Simulation summary

According to r²SCAN, Ba2 P1(001) (Fd-3m) (16.4 Å film) has a mean NN distance of 3.156 Å, a slab thickness d between the centres of the outermost atoms of 13.61 Å and a min. internuclear distance of 3.094 Å. At the r²SCAN level, B4 Cr1 Mo4 Ni3 (Aem2) shows a N(E) within ~0.4 eV of E<sub>F</sub> of 0.649 states/eV per atom and an energy of mixing ΔE<sub>mix</sub> (reference states: CrMoB and NiMoB, both in space group P4/nbm) of 11.27 meV atom⁻¹. According to PBEsol, a nickel-for-copper substitution in Cu2 Mg3 Y3 Zn1 (P31m) (1 in 6) has a N(E) within ~0.4 eV of E<sub>F</sub> of 0.776 states/eV per atom. According to PBEsol, a neutral scandium-site vacancy in Co1 Ir1 Sc2 (Fm-3m) (32-atom cell, from the pure elements) has an E<sub>f</sub> of 4.26 eV. At the LDA level, the (110) surface of MnCu2Al Heusler alloy (Fm-3m) (8.3 Å film) (remark: doubtful: it includes the strain energy of another functional's geometry) shows a surface formation energy of 1.93 J m⁻². According to DD-RSH-CAM, Cd4 Se5 Te1 Zn2 (Cm) has a calculated widest DOS gap near the Fermi level E<sub>F</sub> of 1.819 eV and a calculated energy gap between occupied and unoccupied states of 1.819 eV. At the r²SCAN level, a neutral O vacancy (site 2 of 2) in LiRuO3 (C2/m) (30-atom cell) shows a N(E) within ~0.4 eV of E<sub>F</sub> of 0.450 states/eV per atom. According to rev-vdW-DF2, Ba1 Cu1 Se2(001) (P4/nmm) (9.4 Å film) has a calculated band gap E<sub>g</sub> of 0.00 eV.